[HSE06 hybrid DFT] SiO2 on the polar faces of 4H-SiC (model 4), C atom (bonded to 1 C at 1.64 Å and 3 Si at 1.90 to 1.92 Å; 3.2 Å from the defect's centre; 1.3 Å into the 4H-SiC from the interface at the Si face (0001) of 4H-SiC) at a regular C-C bond with added 2 H (charge +2; 0.1 Å into the 4H-SiC from the interface at the Si face (0001) of 4H-SiC) in a stack (remark: one small model of the interface; a bond of the stack has broken; the named bond stays whole, and another breaks): net charge on C from ground-state IAO population analysis = -0.80 e